Calculated properties

[r²SCAN on r²SCAN+rVV10 geometries] bare Mo(110), Cl atom (bonded to Si) of intact adsorbed SiCl4, coverage 0.89 per nm² (remark: at best metastable, as a reacted form is lower): initial-state Bader charge of Cl (no core hole) = -0.72 e